* CaZrPd₂ (space group P4/mmm, #123): SevenNet-l3i5 (machine-learned potential) volume 20.9 Å³/atom
* Nb₅Ru (space group Cmmm, #65): r2SCAN volume 17.1 Å³/atom